Computed values

## orthorhombic Sc5MgAg6 (Immm, No. 71)
r2SCAN meta-GGA results
mean atoms-in-molecules (AIM) charge on Sc: 1.55 e
mean atoms-in-molecules (AIM) charge on Mg: 1.52 e
mean atoms-in-molecules (AIM) charge on Ag: -1.54 e

## rhombohedral Cd2ScPaO6 (R3, No. 146)
r2SCAN meta-GGA results
mean atoms-in-molecules (AIM) charge on Cd: 1.29 e
mean atoms-in-molecules (AIM) charge on Sc: 2.14 e
mean atoms-in-molecules (AIM) charge on Pa: 2.94 e
mean atoms-in-molecules (AIM) charge on O: -1.28 e